Computed values

[DFT (PBEsol)] TaNbO5 [Pm], +0.8% biaxial strain in the (001) plane: elastic strain energy = 2.175 meV atom⁻¹, mean biaxial stress (tension positive) = 3.561 GPa
[PET-OMAD-S (machine-learned potential)] PtTi₇ [Fm3̄m]: lowest q = 0 optical phonon frequency ν_opt (minus sign if imaginary) = -25.18 cm-1
[LDA (VWN)] BaRh₂Bi₂ [I4/mmm]: density of states within about 0.2 eV of the Fermi energy = 1.002 states/eV per atom
[N12] SrRu₂O₆ [P3̄1m], (112̄0)-plane biaxial strain: -0.75%: elastic strain energy = 0.833 meV atom⁻¹, mean biaxial stress (tension positive) = -0.981 GPa